Calculated properties

- Cd4SSeTe2 (Amm2, #38), bromine-on-selenium substitution, 1 in every 4 substituted: DFT (PBEsol) substitution energy 0.36 eV
- SrAsH (P21/m), neutral Sr vacancy, 48-atom cell, from the pure elements: r2SCAN+D3(BJ)-ATM ΔE_f 5.39 eV
- La8Ag6CuAu (I4/mmm, #139): DFT (PBEsol) DOS within ~0.4 eV of E_F 1.041 states/eV per atom, energy of mixing ΔE_mix (reference states: La4Ag3Cu and La4Ag3Au, both in space group P4/mmm) 1.139 meV per atom
- Hg2MnTcF12 (C2/m, #12): HSE06+D3(BJ) (remark: doubtful: the cells may be in different spin or electronic states, so their differences needn't come from the stated change) theoretical bandgap energy 1.06 eV
- HfTa3C4 (Cmmm, #65), neutral hafnium vacancy defect, 32-atom supercell, referenced to the pure elements: MACE-MPA-0 (machine-learned potential) ΔE_f 5.42 eV
- AlZrTaO6(100) surface (P42nm, #102), 7.0 Å thick film: HSE06 hybrid DFT EA 3.93 eV
- NbWSi2C4 (P3m1, #156): HISS DOS within ~0.2 eV of E_F 0.236 states/eV per atom
- Zr2Ti2Se5Te3 (P1, #1), neutral titanium vacancy defect, supercell of 36 atoms: mBEEF DOS within ~0.4 eV of E_F 0.299 states/eV per atom
- HfZr2MoC4(11-20) surface (R3m, #160), 6.5 Å thick film: r2SCAN meta-GGA nearest-neighbor distance averaged over all atoms 2.116 Å, separation of the film's two opposite outermost atomic planes 4.794 Å, shortest interatomic contact 1.980 Å
- LaSF (P63/mmc, #194), neutral sulfur vacancy defect, 24-atom supercell, referenced to the pure elements: DFT (PBEsol) ΔE_f 4.53 eV
- Ge7Si4C3 (R3m), neutral Si vacancy (site 4 of 4), 42-atom cell: r2SCAN meta-GGA mean outward relaxation of the nearest neighbours around the defect -0.250 Å, maximum atomic displacement in the host lattice 0.269 Å
- orthorhombic SiSe2 (Ibam, #72), lithium-on-silicon substitution, 1 in every 12 substituted: r2SCAN+rVV10 (remark: doubtful: it includes the strain energy of another functional's geometry) substitution energy 2.41 eV
- Sc3Ru2Cu(110) surface (P4/mmm, #123), 6.8 Å thick film: HSE06 hybrid DFT work function Φ 3.99 eV
- ordered Ta2W0.5Mo2.5 (P4/mmm, #123): WC DOS within ~0.2 eV of E_F 0.543 states/eV per atom
- HfNb6AlC4 (P-6m2, #187), neutral niobium vacancy defect (site 3 of 3), 48-atom supercell, referenced to the pure elements: r2SCAN-L (remark: doubtful: it includes the strain energy of another functional's geometry) ΔE_f 4.92 eV
- Ti2NiZn5 (I4/mmm): DFT (PBEsol) a 3.826 Å, unit-cell parameter c 14.88 Å, density 7.339 g/cm3, nearest-neighbor distance averaged over all atoms 2.605 Å, shortest interatomic contact 2.575 Å
- Zn6S5Te (C2, #5), neutral sulfur vacancy defect (site 3 of 3), 36-atom supercell, referenced to the pure elements: r2SCAN+D3(BJ)-ATM ΔE_f 3.85 eV
- Rh3Ga4 (R-3m), neutral Rh vacancy (14-fold site), 28-atom cell, Rh-rich: DFT (PBEsol) ΔE_f 1.46 eV
- YPo(001) surface (Fm-3m, #225), 15.6 Å thick film: HISS DOS within ~0.2 eV of E_F 0.341 states/eV per atom
- VNi2Al(110) surface (P4/mmm, #123), 7.5 Å thick film: DFT (PBEsol) work function Φ 4.69 eV
- Sc3Ru3ZnGa8 (Pm-3m, #221), distant dopant pair: r2SCAN meta-GGA (remark: doubtful: the cell, or its vacuum, may be too small for this result) pair binding energy (negative = bound) 0.261 eV
- Pd2AuSi4 (R-3m, #166), neutral palladium vacancy defect, supercell of 28 atoms: DFT (PBEsol) DOS within ~0.4 eV of E_F 0.332 states/eV per atom
- Ni5SiSe2, sheet: r2SCAN meta-GGA work function Φ 4.79 eV
- Y2Pt2In (P4/mbm), (100) surface, 15.4 Å film: r2SCAN meta-GGA surface energy 1.48 J/m^2